Calculations on HNMe2 adsorbed on hydroxylated monoclinic HfO2(-111), with 2.3 terminal OH, 2.3 bridging OH and 2.3 H2O per nm² (not dissociated, surface concentration 0.76E14 cm-2) with HSE06-D3//r2SCAN+rVV10 (remark: not checked against measurements) yield a binding energy to the surface (negative if bound) of -1.25 eV. With vdW-DF2, we obtain for BuOH adsorbed on TiN(111), with a full layer of NH in the places of the next N (not dissociated, surface concentration 1.08E14 cm-2) (remark: not checked against measurements; an idealized termination) a binding energy to the surface (negative if bound) of -0.50 eV. Calculations on iPrNH2 adsorbed on bare Cu(111) (not dissociated, surface concentration 1.14E14 cm-2) with vdW-DF2 (remark: the same calculation in r2SCAN+rVV10 missed its lab check) yield a binding energy to the surface (negative if bound) of -0.66 eV. With r2SCAN+rVV10, we obtain for NEt3 adsorbed on Si0.5Ge0.5(100)-(2×1), with one H on each dimer atom (not dissociated, surface concentration 0.82E14 cm-2) (remark: not checked against measurements; one random arrangement of the alloy) a binding energy to the surface (negative if bound) of -0.41 eV. Calculations on H2O adsorbed on α-quartz SiO2(10-10) with 7.6 vicinal silanols per nm² (not dissociated, surface concentration 0.76E14 cm-2) with RPA@PBEsol//r2SCAN+rVV10 (remark: the same calculation in CCSD(T)-corrected RPA+rSE missed its lab check) yield a binding energy to the surface (negative if bound) of -0.48 eV. With r2SCAN+rVV10, we obtain for BuPO3H2 adsorbed on Ru(0001), with a quarter layer of O in hcp hollows (2×2) (not dissociated, surface concentration 0.57E14 cm-2) (remark: not checked against measurements) a binding energy to the surface (negative if bound) of -2.27 eV. With HSE06-D3//r2SCAN+rVV10, we obtain for RuCp2 adsorbed on amorphous Si3N4 with 4.3 NH2 and 4.3 NH per nm² (coverage 0.86 per nm², intact) (remark: not checked against measurements; one small patch, and a learned potential made the glass; the surface is metastable, as it has a lower form) a binding energy to the surface (negative if bound) of -0.87 eV. Calculations on O₃/r-TiO₂(110) (clean) (not dissociated, surface concentration 0.87E14 cm-2) with HSE06-D3//r2SCAN+rVV10 (remark: the gap nearly closes, so it's sensitive to the cell and method; depends on the slab's thickness) yield a binding energy to the surface (negative if bound) of -0.45 eV. With r2SCAN+rVV10//rev-vdW-DF2, we obtain for C2H4 adsorbed on Al/Co-terminated CoAl(110) (remark: the same calculation in rev-vdW-DF2 missed its lab check; the slab's lower magnetic state isn't used) a ΔE_ads (negative for stable adsorption) of -1.69 eV and an E_f (vs. CH₄(g), H₂(g)) of 0.93 eV. With r2SCAN+rVV10//rev-vdW-DF2, we obtain for SiH₃OC(CF₃)(CHC(CF₃)(O)) on Ir(211) (remark: the same calculation in rev-vdW-DF2 missed its lab check; some starts fell apart, so it may be short-lived) a ΔE_ads (negative for stable adsorption) of -3.29 eV and a formation energy referenced to gas-phase H₂O, CH₄, SiH₄, HF and H₂ of 7.02 eV. With ωB97M-V//r2SCAN+rVV10, we obtain for HNMe2 adsorbed on a free monolayer of MoS2, with one top S in 16 missing (not dissociated, surface concentration 0.72E14 cm-2) (remark: not checked against measurements) a binding energy to the surface (negative if bound) of -0.42 eV. With rev-vdW-DF2, we obtain for H₂ adsorbed on Rh(111) with an Cl precoverage of 7.0 nm⁻² (A = 1.01 nm²) (remark: this method missed its lab check on clean surfaces) a ΔE_ads (negative for stable adsorption) of -0.02 eV. Calculations on RuCp2 adsorbed on Si(111), with one H on each top Si atom (coverage 0.87 per nm², intact) with ωB97M-V//r2SCAN+rVV10 (remark: not checked against measurements) yield a binding energy to the surface (negative if bound) of -0.49 eV. Calculations on HfCl₄ adsorbed on H-terminated 4H-SiC(0001̄), with one H on each top C atom (not dissociated, surface concentration 1.02E14 cm-2) with RPA+rSE@PBEsol//r2SCAN+rVV10 (remark: not checked against measurements) yield a binding energy to the surface (negative if bound) of -0.37 eV. Calculations on SiClF3 adsorbed on Ni/Si-terminated NiSi(010) (axes b < a < c) with RPBE//rev-vdW-DF2 (remark: the same calculation in rev-vdW-DF2 missed its lab check) yield a ΔE_ads (negative for stable adsorption) of 0.16 eV and an E_f (vs. HF(g), SiH₄(g), HCl(g), H₂(g)) of -4.00 eV. With HSE06-D3//r2SCAN+rVV10, we obtain for HCHO on amorphous Al₂O₃ with 7.2 OH/nm² (not dissociated, surface concentration 0.90E14 cm-2) (remark: not checked against measurements; one small patch, and a learned potential made the glass; the surface is metastable, as it has a lower form; at best metastable, as a reacted form is lower in r2SCAN+rVV10) a binding energy to the surface (negative if bound) of -0.84 eV. With vdW-DF2, we obtain for atomic O adsorbed on clean Ni(111) (adsorbate density 1.20 nm^-2) (remark: the same calculation in r2SCAN+rVV10 missed its lab check) a binding energy to the surface (negative if bound) of -5.07 eV and an adsorption energy referenced to half a gas-phase O₂ molecule of -2.38 eV. Calculations on H adatom on a bare NiO(100) slab (adsorbate density 0.73 nm^-2) with RPBE-D3//r2SCAN+rVV10 (remark: not checked against measurements; no Hubbard U) yield a binding energy to the surface (negative if bound) of -1.78 eV and an adsorption energy referenced to half a gas-phase H₂ molecule of 0.50 eV. With rev-vdW-DF2//r2SCAN+rVV10, we obtain for CoCp(CO)2 adsorbed on Ge(100)-(2×1), with one H on each dimer atom (not dissociated, surface concentration 0.78E14 cm-2) (remark: not checked against measurements) a binding energy to the surface (negative if bound) of -0.38 eV. Calculations on MeOH adsorbed on bare amorphous InGaZnO4 (not dissociated, surface concentration 0.86E14 cm-2) with RPBE-D3//r2SCAN+rVV10 (remark: not checked against measurements; one small patch, and a learned potential made the glass) yield a binding energy to the surface (negative if bound) of -1.31 eV. With rev-vdW-DF2//r2SCAN+rVV10, we obtain for atomic O adsorbed on hydroxylated wurtzite ZnO(10-10), with 3.0 terminal OH, 3.0 bridging OH and 3.0 H2O per nm² (adsorbate density 0.75 nm^-2) (remark: not checked against measurements; at best metastable, as a reacted form is lower in r2SCAN+rVV10; a bond of the surface opens) a binding energy to the surface (negative if bound) of -2.11 eV and an adsorption energy referenced to half a gas-phase O₂ molecule of 0.97 eV. With rev-vdW-DF2, we obtain for CH₂NH on Si-terminated NbSi₂(101̄2) (remark: this method missed its lab check) a ΔE_ads (negative for stable adsorption) of -1.92 eV and a formation energy w.r.t. CH₄(g) + NH₃(g) + H₂(g) of 0.49 eV. Calculations on TMSDMA on the clean W(110) surface (not dissociated, surface concentration 0.88E14 cm-2) with RPA@PBEsol//r2SCAN+rVV10 (remark: not checked against measurements) yield a binding energy to the surface (negative if bound) of -0.94 eV. With rev-vdW-DF2, we obtain for Cu(hfac)2 adsorbed on Al-terminated θ-CuAl2(001) precovered with 1.6 CH3CH(CH2)CH3 per nm² (1.83 nm² cell, hfac: hexafluoroacetylacetonate) (remark: this method missed its lab check on clean surfaces; the surface itself rearranges; an adsorbed state may be short-lived; it may split as it lands; the layer has a lower arrangement that the search missed) a ΔE_ads (negative for stable adsorption) of -6.05 eV and a change in adsorbate binding energy from the clean surface (positive = weakened, negative = strengthened) of 0.11 eV.